Ba2Zn2PBiO (space group Cm) by LDA (remark: doubtful: it includes the strain energy of another functional's geometry) → E_form -1.19 eV per atom